DFT results

Compound & Space group & Theory & Result \\
\hline
K$_2$MnU$_2$Se$_6$ & C2/m & r2SCAN+rVV10 & electric field gradient V$_{zz}$ at K -1.58 ×10²¹ V/m²; asymmetry parameter of the electric field gradient at K 0.04; magnitude of C$_Q$(K) 2.31 MHz; highest nuclear quadrupole resonance frequency of potassium 1.15 MHz; electric field gradient V$_{zz}$ at Mn -1.08 ×10²¹ V/m²; asymmetry parameter of the electric field gradient at Mn 0.91 \\
ordered SrBr$_{1.5}$Cl$_{0.5}$ & C2/m & HSE06 & theoretical minimum direct band gap 5.76 eV; theoretical E$_g$^SOC 5.68 eV \\
VIrGe & P$\bar{6}$m2 & r²SCAN & V 3d contribution to N(E$_F$) in states per eV per V atom 1.14; Ir 5d contribution to N(E$_F$) in states per eV per Ir atom 0.32; Ge 4s contribution to N(E$_F$) in states per eV per Ge atom 0.014; Ge 4p contribution to N(E$_F$) in states per eV per Ge atom 0.16 \\
MnCo$_4$Ni$_4$ & I4/mmm & r²SCAN & total magnetic moment per atom 1.52 μB/atom \\